Computed values

According to r²SCAN, SrAgRu$_{2}$O$_{8}$ [C2/m] has a DOS at the Fermi level of 0.45 per eV per atom. According to r²SCAN, Rh$_{2}$Ge$_{3}$ [C2/m] has a DOS at the Fermi level of 0.34 per eV per atom.